Computed values

At the harmonic transition-state theory on r2SCAN+rVV10//rev-vdW-DF2 level, breakdown of CCHCH2CCCHCHC already adsorbed on ruthenium (0001) into CCHCH2CC* and CHCHC* (remark: the same calculation in rev-vdW-DF2 missed its lab check on barriers) shows a log10 of the forward rate constant in s⁻¹ (200 °C) of 1.7, a log10 of the forward rate constant in s⁻¹ (300 °C) of 3.7, a log10 of the forward rate constant in s⁻¹ (400 °C) of 5.2 and a log10 of the backward rate constant in s⁻¹ (300 °C, per site at unit coverages) of 3.0. According to DFT-HSE06, the complex formed by phosphorus-site oxygen and a vacancy on the indium sublattice in ZB indium monophosphide (most favourable atomic arrangement for each defect charge) has a change in formation energy at a hydrostatic volume change of -1.5% (charge -2, Fermi level at the valence band top) of -227 meV, a change in formation energy at a hydrostatic volume change of +1.5% (charge -2, Fermi level at the valence band top) of 198 meV, a change in formation energy at -2% biaxial strain in the (001) plane in the most favourable orientation (charge -2, Fermi level at the valence band top) of -464 meV, a change in formation energy at +2% biaxial strain in the (001) plane in the most favourable orientation (charge -2, Fermi level at the valence band top) of -38 meV, a change in formation energy at -1% strain under uniaxial stress along [110] in the most favourable orientation (charge -2, Fermi level at the valence band top) of -197 meV and a change in formation energy at +1% strain under uniaxial stress along [110] in the most favourable orientation (charge -2, Fermi level at the valence band top) of -29 meV.